2H-AgCoO2 (P63/mmc), at 600 K; r2SCAN+U; cubic anharmonic force as a percentage of the harmonic force at classical thermal displacements: 20; Γ_4ph as a percentage of Γ_total for heat-carrying phonons: 13; coherences' conductivity κ_C as a percentage of total lattice thermal conductivity: 0.00